According to LAK, Pd8Al (space group #139) has a N(E) within ~0.4 eV of E_F of 0.955 states/eV per atom. According to HSE06 hybrid DFT, a neutral Nb vacancy in Ba2BiNbO6 (space group I4/m) (40-atom cell, from the pure elements) (remark: doubtful: it includes the strain energy of another functional's geometry) has a defect formation energy of 11.58 eV. According to SevenNet-l3i5 (machine-learned potential), Ni12In2AlGa (space group I4/mmm) has a transverse elastic wave velocity in the polycrystal of 2.578 km s⁻¹ and a Debye temperature derived from elastic moduli of 374.8 K. At the r2SCAN meta-GGA level, Sn(In) in Ag3In (space group #12) (1 in 8) shows a length of lattice vector a of 5.907 Å, a b-axis lattice constant of 5.903 Å, a lattice parameter c of 8.929 Å, a mean distance between the dopant and its 12 nearest neighbours of 2.974 Å and a volume change per atom of 0.334 %. According to DFT (PBEsol), P(Se) in Zr5Pb3Se (space group #193) (1 in 4) has a ΔE_sub of -0.40 eV. According to HSE06 hybrid DFT, Gd3Pd3CdSn2 (space group #38) (remark: doubtful) has a ΔE_mix vs. P-62m GdPdSn and P-62m GdPdCd of 10.70 meV per atom. At the r²SCAN0 level, Pb8S5Se3 (space group #2) shows a computed widest DOS gap near the Fermi level E_F of 1.589 eV and a computed energy gap between occupied and unoccupied states of 1.589 eV. According to DFT (PBEsol), GaAl4As2Sb3 (space group #8) has a V/N of 26.4 Å3/atom.